Simulation summary

Formula	Space group	System	Theory	Remark	a_iso(²⁷Al) [MHz]	Axial part b of the aluminum-27 hyperfine interaction (A∥ = A_iso + 2b) [MHz]
alpha-aluminum(III) oxide	#167	complex formed by O-site N and O-site C, charge 0, spin 1/2, about C1 symmetry, nucleus: Al with 5 O at 1.87 to 2.00 Å and 1 C at 2.04 Å, 2.04 Å from the atom with the most spin	HSE06	the isotropic part lacks core polarization	41.3	6.21
aluminium nitride	-	complex formed by the H interstitial and a N monovacancy, charge -1, spin 1/2, about C1 symmetry, nucleus: Al with 1 H at 1.65 Å and 3 N at 1.94 to 1.96 Å, 3.08 Å from the atom with the most spin, mean of 2 alike	DD-PBE0 on HSE06 geometries	the isotropic part lacks core polarization	97.1	9.60